Calculated properties

* Zr6TiVN2 [Cm]: PBEsol+DMFT maximum dynamically screened moment of a d shell in the paramagnetic state 0.482 Bohr magnetons, maximum short-time (τ = 0) d-shell moment 1.939 Bohr magnetons, mass enhancement m*/m 1.137
* rhombohedral MnRuFeAl [R3m], neutral Ru_Mn, supercell of 32 atoms: PBEsol+DMFT maximum dynamically screened moment of a d shell in the paramagnetic state 2.597 Bohr magnetons, maximum short-time (τ = 0) d-shell moment 2.986 Bohr magnetons